First-principles data

MgTiCu2 (space group Fm-3m, No. 225) | r2SCAN | interband ε2 (0.5 eV) 59 | interband ε2 (0.75 eV) 47 | interband ε2 (1 eV) 34 | interband ε2 (1.25 eV) 20 | interband ε2 (1.5 eV) 17 | interband ε2 (2 eV) 13
Y3Sb2Se (space group P-3m1) | r2SCAN+rVV10 | interband ε2 (0.5 eV) 14 | interband ε2 (0.75 eV) 3.3 | interband ε2 (1 eV) 2.3 | interband ε2 (1.25 eV) 4.0 | interband ε2 (1.5 eV) 4.5 | interband ε2 (2 eV) 7.3
Pt14CuGe (space group Cmmm, No. 65) | r2SCAN | interband ε2 (0.5 eV) 130 | interband ε2 (0.75 eV) 71 | interband ε2 (1 eV) 46 | interband ε2 (1.25 eV) 32 | interband ε2 (1.5 eV) 27 | interband ε2 (2 eV) 18
ScPtSi (space group Pnma, No. 62) | r2SCAN | interband ε2 (3 eV) 11 | interband ε2 (5 eV) 10
Pt4SnSb3 (space group Pmm2) | r2SCAN | interband ε2 (3 eV) 8.3 | interband ε2 (5 eV) 8.8
Nb3RhC (space group Cmcm, No. 63) | r2SCAN | interband ε2 (3 eV) 17 | interband ε2 (5 eV) 14
TiTa2B4 (space group Immm) | r2SCAN | interband ε2 (0.5 eV) 47 | interband ε2 (0.75 eV) 39 | interband ε2 (1 eV) 37 | interband ε2 (1.25 eV) 31 | interband ε2 (1.5 eV) 27 | interband ε2 (2 eV) 20
LaYPdGa (space group Amm2) | r2SCAN | interband ε2 (3 eV) 9.1 | interband ε2 (5 eV) 5.1
Ca2Ni3PtSi4 (space group P-4m2, No. 115) | r2SCAN | interband ε2 (0.5 eV) 88 | interband ε2 (0.75 eV) 60 | interband ε2 (1 eV) 38 | interband ε2 (1.25 eV) 22 | interband ε2 (1.5 eV) 15 | interband ε2 (2 eV) 12
CuInBi (space group F-43m, No. 216) | r2SCAN | interband ε2 (0.5 eV) 22 | interband ε2 (0.75 eV) 20 | interband ε2 (1 eV) 33 | interband ε2 (1.25 eV) 49 | interband ε2 (1.5 eV) 31 | interband ε2 (2 eV) 18
IrIn5 (space group Pmma, No. 51) | r2SCAN | interband ε2 (3 eV) 17 | interband ε2 (5 eV) 5.8
Sb2Se (space group P2/m) | r2SCAN+rVV10 | interband ε2 (3 eV) 9.8 | interband ε2 (5 eV) 2.3
Y4GaS3 (space group I4/mmm, No. 139) | r2SCAN | interband ε2 (3 eV) 7.2 | interband ε2 (5 eV) 5.4
VMn2Ru (space group F-43m, No. 216) | r2SCAN | interband ε2 (3 eV) 19 | interband ε2 (5 eV) 11
NaAg2BiO4 (space group P4/nmm, No. 129) | r2SCAN | interband ε2 (0.5 eV) 18 | interband ε2 (0.75 eV) 14 | interband ε2 (1 eV) 9.5 | interband ε2 (1.25 eV) 5.1 | interband ε2 (1.5 eV) 3.8 | interband ε2 (2 eV) 2.9
Ru2TiGa (space group P4/mmm, No. 123) | r2SCAN | interband ε2 (0.5 eV) 46 | interband ε2 (0.75 eV) 14 | interband ε2 (1 eV) 4.6 | interband ε2 (1.25 eV) 7.5 | interband ε2 (1.5 eV) 12 | interband ε2 (2 eV) 20
Co4Zn3 (space group I4/mmm, No. 139) | r2SCAN | interband ε2 (0.5 eV) 53 | interband ε2 (0.75 eV) 38 | interband ε2 (1 eV) 26 | interband ε2 (1.25 eV) 25 | interband ε2 (1.5 eV) 26 | interband ε2 (2 eV) 22
ScInGa2 (space group P4/mmm, No. 123) | r2SCAN | interband ε2 (3 eV) 13 | interband ε2 (5 eV) 8.3
Sr2ScMg3Sn4 (space group P-4m2, No. 115) | r2SCAN | interband ε2 (3 eV) 14 | interband ε2 (5 eV) 5.5
D03-ordered CrFe3 | r2SCAN | interband ε2 (3 eV) 30 | interband ε2 (5 eV) 7.9
Hf2Ni2Si3 (space group Cmcm, No. 63) | r2SCAN | interband ε2 (0.5 eV) 59 | interband ε2 (0.75 eV) 41 | interband ε2 (1 eV) 29 | interband ε2 (1.25 eV) 27 | interband ε2 (1.5 eV) 27 | interband ε2 (2 eV) 23
CeHf3N4 (space group R-3m, No. 166) | r2SCAN | interband ε2 (0.5 eV) 105 | interband ε2 (0.75 eV) 33 | interband ε2 (1 eV) 24 | interband ε2 (1.25 eV) 17 | interband ε2 (1.5 eV) 17 | interband ε2 (2 eV) 8.3
Y4IrAg3 (space group P4/mmm, No. 123) | r2SCAN | interband ε2 (3 eV) 6.9 | interband ε2 (5 eV) 8.3
YCuGa (space group C2/m, No. 12) | r2SCAN | interband ε2 (0.5 eV) 52 | interband ε2 (0.75 eV) 44 | interband ε2 (1 eV) 31 | interband ε2 (1.25 eV) 28 | interband ε2 (1.5 eV) 24 | interband ε2 (2 eV) 13